Computed values

At the DFT-r2SCAN level, monoclinic MgS2O7 (magnesium disulfate) in No. 4 shows a formation energy of -1.8 eV per atom.

According to DFT-r2SCAN, orthorhombic PbMnO(BO3) in No. 62 has a largest atomic moment of 3.25 μB, a magnetisation of 0.54 T and a lead of parallel spins over the best other order of 3 meV per magnetic atom.